formula; system; method; remark; result
TS2 for NH3-assisted Si–N hydrolysis of Si(NHSiH3)2(OH)-NHSiH3 (Si3N4 cluster model) in water; "3 further explicit waters, etchant at 1 mol/L, associative path; at this point: H transfer"; B3LYP-D4/C-PCM; -; "Si-N distance (bond to the leaving group) 1.746 Å; magnitude of the imaginary frequency 710 cm-1"
the first intermediate in the aqueous cleavage of the Si-N bond of Si(OPO(OH)2)(OH)2-NHSiH3 (a cluster model of nitride in phosphoric acid) by water; "3 further explicit waters, in pure water, associative path; at this point: adduct"; B3LYP-D4/C-PCM; -; Si-N distance (bond to the leaving group) 1.933 Å
gas-phase reaction HF + cyclo[NHSiH2NHSiH2] → NH2SiH2NHSiH2F; "second reactant: a molecular model of a silazane ring of two Si; surface modeled: silicon nitride"; ωB97X-D3(BJ); a structure keeps a stray imaginary mode; "Si-N distance (reacting bond in the second reactant) 1.73 Å; Si-N Mayer bond order (reacting bond in the second reactant) 1.05; Hirshfeld charge on the Si at the reaction site in the second reactant 0.42 e"
fourth transition state in the aqueous cleavage of the Si-N bond of SiF3-NH2 (a cluster model of silicon nitride) by H3PO4; "3 further explicit waters, etchant at 1 mol/L, associative path; at this point: Si-N breaks and 4 H transfers"; B3LYP-D4/C-PCM; -; "Si-N distance (bond to the leaving group) 2.611 Å; magnitude of the imaginary frequency 223 cm-1"